DFT results

optB88-vdW run on Hf3TiIn (Imm2, #44) (remark: doubtful: it includes the strain energy of another functional's geometry) finished: energy of mixing from Ti4In and Hf4In in the Immm structure = 7.934 meV/atom